Simulation summary

[linear response in r2SCAN] Nd4SbTe3 [I4/mmm, no. 139]: electron-phonon coupling λ = 0.41
[r2SCAN+U] pauflerite (vanadyl sulfate): largest atomic moment = 0.74 μB, magnetisation = 0.00 T, lead of parallel spins over the best other order = -3 meV per magnetic atom
[r2SCAN meta-GGA] barium metavanadate [C222, no. 21]: volume = 16 Å³/atom
[r2SCAN meta-GGA] Rh4GaGe3 [R3, no. 146]: root-mean-square Fermi velocity = 2.77 10⁵ m/s, plasma frequency along a = 2.92 eV, plasma frequency along b = 2.92 eV, plasma frequency along c = 2.96 eV